Simulation summary

r²SCAN gives Ti₇Mn₈Sn₅ (I4̄m2) a mass density of 6.82 g/cm3, an E_compound − E_competing phases of -2 meV per atom, an atomization energy per atom of 4.00 eV/atom and a D(EF) of 0.40 per eV per atom.